{"compound": "the reaction CH3C(CH3)CH3* → CH3C(CH2)CH3* + H* on Ru(0001)", "method": "harmonic transition-state theory on rev-vdW-DF2", "remark": "this method missed its lab check on barriers; the saddle is mainly another motion than the bond's breaking", "log10 of the forward rate constant in s⁻¹ at 200 °C": 9.2, "log10 of the forward rate constant in s⁻¹ at 300 °C": 9.9, "log10 of the forward rate constant in s⁻¹ at 400 °C": 10.3, "log10(k_rev/s⁻¹) at 300 °C, per site at unit coverages": 2.3}